Simulation summary

Formula  Method  Remark  0 K thermochemical threshold energy [eV]
gas-phase ion-pair formation e⁻ + SnMeCl3 → SnCl3⁻ + CH3⁺ + e⁻  B2GP-PLYP-D3(BJ)//ωB97X-D3(BJ)  not checked against measurements  8.50
the gas-phase dissociative electron attachment e⁻ + PHMe → PMe + H⁻  PBE0-D3(BJ)//ωB97X-D3(BJ)  not checked against measurements  2.53